monoclinic HfO2 (P21/c), Ir on Hf's site, charge -2, spin 1/2, about C1 symmetry, nucleus: O with 3 Hf at 2.04 to 2.13 Å, 3.03 Å from the atom with the most spin
functional: hybrid DFT (HSE06)
remark: this charge is never the stable one
¹⁷O principal hyperfine coupling constant (smallest in magnitude): -3.78 MHz
intermediate-magnitude principal value of the ¹⁷O hyperfine tensor: -3.85 MHz
¹⁷O HFC principal value A_ii (greatest in magnitude): -7.66 MHz
core-polarization contribution to the ¹⁷O isotropic hyperfine coupling constant: 0.73 MHz